{"formula": "ordered Ta₀.₅Nb₀.₅", "sg": "P4₂/mmc, no. 131", "case": "(110) facet", "xc": "DFT (r2SCAN)", "surface energy per unit area [J/m2]": 2.49}
{"formula": "Zn₂GaPN₄", "sg": "Pc, no. 7", "xc": "DFT (r2SCAN)", "cell volume per atom [Å³ per atom]": 10.6}
{"formula": "CeZr₂CN₂", "sg": "C2/m, no. 12", "xc": "DFT (r2SCAN)", "formation enthalpy [eV atom⁻¹]": -1.54}
{"formula": "CsTh₆Al₇Si₁₁", "sg": "P-6m2, no. 187", "xc": "DFT (r2SCAN)", "K_0 [GPa]": 81}
{"formula": "CrRe3N2", "sg": "Amm2", "xc": "DFT (r2SCAN)", "density ρ [g/cm^3]": 15.48, "ΔE vs. competing phases [meV/atom]": 56, "cohesive energy per atom [eV atom⁻¹]": 6.25, "total DOS at the Fermi energy [per eV per atom]": 0.21}
{"formula": "ZnIn₂Se₄", "sg": "Fd-3m, no. 227", "observed": "ZnIn2Se4 (defect chalcopyrite, I-4): band gap 1.82 eV (298 K)", "xc": "G0W0 with spin-orbit coupling", "calculated VBM–CBM gap [eV]": 1.16}
{"formula": "rock-salt ZrC", "sg": "Fm-3m", "xc": "r2SCAN+rVV10", "calculated VBM–CBM gap [eV]": 0.00}
{"formula": "NaNbF₆", "sg": "R-3, no. 148", "xc": "DD-RSH-CAM", "calculated E_g (DD-RSH-CAM) [eV]": 12.01}
{"formula": "LaPS₄", "sg": "I4₁/acd, no. 142", "xc": "DFT (r2SCAN)", "density ρ [g/cm^3]": 3.27, "ΔE vs. competing phases [meV/atom]": -141, "cohesive energy per atom [eV atom⁻¹]": 4.52}
{"formula": "Co₂Pd", "sg": "I4/mmm, no. 139", "case": "(102) facet", "xc": "DFT (r2SCAN)", "surface energy per unit area [J/m2]": 2.00}
{"formula": "Ca₂Mg₇As₃P₃", "sg": "P31m, no. 157", "xc": "hybrid DFT (HSE06)", "calculated smallest direct gap [eV]": 1.79}
{"formula": "NdPt₃Be₂", "sg": "P6/mmm, no. 191", "case": "neutral platinum-site vacancy (V_Pt)", "xc": "r2SCAN with the RPA's correction", "formation energy of a neutral Pt vacancy including the random phase approximation correction [eV]": 3.23}
{"formula": "HfNi", "sg": "Pnma, no. 62", "xc": "DFT (r2SCAN)", "cell volume per atom [Å³ per atom]": 16.0}
{"formula": "HgHfO3", "sg": "R-3c", "xc": "r2SCANh", "calculated smallest direct gap [eV]": 2.66, "density ρ [g/cm^3]": 10.95, "ΔE vs. competing phases [meV/atom]": 71}
{"formula": "BaGd₄Si₃O₁₃", "sg": "P6₃, no. 173", "case": "site: Gd2", "xc": "PBEsol, at the excited state's structure", "energy gap from the Ce³⁺ 5d level up to the bottom of the conduction band [eV]": 0.57}
{"formula": "Co₃RuAl₄", "sg": "R-3m, no. 166", "xc": "DFT (r2SCAN)", "average formation energy E_f for a vacancy set [eV]": 1.84}